{"compound": "Ta2MoWN4", "space_group": "Amm2, orthorhombic", "method": "r2SCAN", "ΔHf [eV atom⁻¹]": -0.82}
{"compound": "Ba2RuRhSn2", "space_group": "P-4m2", "method": "r2SCAN", "ΔHf [eV atom⁻¹]": -0.52}
{"compound": "V2Al5Zn", "space_group": "Cmmm, orthorhombic", "method": "PBEsol", "ΔHf [eV atom⁻¹]": -0.23}
{"compound": "Cu3BiS4", "space_group": "I-42m, tetragonal", "method": "WC", "ΔHf [eV atom⁻¹]": -0.22}